Calculated properties

[r²SCAN+rVV10] C28H37N3O9 (P1): electrons per atom (filled shells, N 2p) = 3.9, band centre from the valence band top (filled shells, N 2p) = -5.54 eV
[r²SCAN] La₃Mg₂Al (P3̄m1, #164): electrons per atom (filled shells, La 5d) = 2.6, band centre from the Fermi level (filled shells, La 5d) = -1.24 eV, electrons per atom (filled shells, La 4f) = 0.1, band centre from the Fermi level (filled shells, La 4f) = -0.73 eV, electrons per atom (filled shells, Al 3p) = 2.2, band centre from the Fermi level (filled shells, Al 3p) = -1.30 eV
[r²SCAN] Y3Sc (P-6m2): electrons per atom (filled shells, Y 4d) = 2.1, band centre from the Fermi level (filled shells, Y 4d) = -1.02 eV, electrons per atom (filled shells, Sc 3d) = 1.7, band centre from the Fermi level (filled shells, Sc 3d) = -0.81 eV
[r²SCAN] AgAu₆Zn₆ (P6/mmm, #191): electrons per atom (filled shells, Ag 4d) = 9.9, band centre from the Fermi level (filled shells, Ag 4d) = -4.39 eV, electrons per atom (filled shells, Au 5d) = 9.8, band centre from the Fermi level (filled shells, Au 5d) = -4.76 eV, electrons per atom (filled shells, Zn 3d) = 10, band centre from the Fermi level (filled shells, Zn 3d) = -7.89 eV
[r²SCAN] Ca₂HfSnO₆ (P2₁/c, #14): electrons per atom (filled shells, O 2p) = 5.1, band centre from the valence band top (filled shells, O 2p) = -1.48 eV
[r²SCAN] KNaSnF₆ (P312, #149): electrons per atom (filled shells, K 3p) = 6.0, band centre from the valence band top (filled shells, K 3p) = -8.49 eV, electrons per atom (filled shells, Sn 5s) = 0.5, band centre from the valence band top (filled shells, Sn 5s) = -4.64 eV, electrons per atom (filled shells, Sn 5p) = 0.7, band centre from the valence band top (filled shells, Sn 5p) = -2.39 eV
[r²SCAN+rVV10] Sn₃Bi₃Sb (P1̄, #2): electrons per atom (filled shells, Bi 6p) = 3.1, band centre from the Fermi level (filled shells, Bi 6p) = -2.78 eV, electrons per atom (filled shells, Sb 5s) = 1.7, band centre from the Fermi level (filled shells, Sb 5s) = -9.12 eV, electrons per atom (filled shells, Sb 5p) = 3.3, band centre from the Fermi level (filled shells, Sb 5p) = -2.93 eV
[r²SCAN] LaFe₂B₆ (Immm, #71): electrons per atom (filled shells, La 5d) = 2.1, band centre from the Fermi level (filled shells, La 5d) = -4.34 eV, electrons per atom (filled shells, La 4f) = 0.3, band centre from the Fermi level (filled shells, La 4f) = -2.09 eV, electrons per atom (filled shells, Fe 3d) = 6.7, band centre from the Fermi level (filled shells, Fe 3d) = -2.98 eV
[r²SCAN+rVV10] CuHg₂GaTe₄ (I4̄2m, #121): electrons per atom (filled shells, Cu 3d) = 9.8, band centre from the valence band top (filled shells, Cu 3d) = -2.24 eV, electrons per atom (filled shells, Hg 5d) = 10, band centre from the valence band top (filled shells, Hg 5d) = -7.32 eV, electrons per atom (filled shells, Ga 4s) = 1.2, band centre from the valence band top (filled shells, Ga 4s) = -7.51 eV
[r²SCAN] Sr2Zn4InAl3 (P-4m2): electrons per atom (filled shells, Zn 3d) = 10, band centre from the Fermi level (filled shells, Zn 3d) = -7.45 eV, electrons per atom (filled shells, In 5s) = 1.4, band centre from the Fermi level (filled shells, In 5s) = -5.71 eV, electrons per atom (filled shells, In 5p) = 2.9, band centre from the Fermi level (filled shells, In 5p) = -2.77 eV
[r²SCAN+rVV10] Ca4SbAs2 (I-42d): electrons per atom (filled shells, As 4p) = 4.8, band centre from the Fermi level (filled shells, As 4p) = -1.26 eV
[r²SCAN] BaAu2GaSn (P4/nmm): electrons per atom (filled shells, Ba 5p) = 6.0, band centre from the Fermi level (filled shells, Ba 5p) = -13.74 eV, electrons per atom (filled shells, Au 5d) = 9.6, band centre from the Fermi level (filled shells, Au 5d) = -4.92 eV, electrons per atom (filled shells, Ga 4s) = 1.5, band centre from the Fermi level (filled shells, Ga 4s) = -6.39 eV